First-principles data

Compound & Symmetry & Case & Theory & Calculated band gap [eV] \\
\hline
LaIrO4 (001) & P21/c & thickness t = 3.7 Å & HSE06 & 2.10 \\